Computed values

At the binary-encounter-Bethe (BEB) theory on Hartree-Fock orbitals with an ωB97M-V threshold level, gaseous InMe(SH) (name: methyl(sulfanyl)indium) (remark: not checked against measurements) shows a total electron-impact ionization cross section at 50 eV of 11.2 Å², a total electron-impact ionization cross section at 70 eV of 11.4 Å², a total electron-impact ionization cross section at 100 eV of 10.9 Å², a total electron-impact ionization cross section at 200 eV of 8.50 Å², a total electron-impact ionization cross section at 500 eV of 5.01 Å² and a total electron-impact ionization cross section at 1000 eV of 3.06 Å².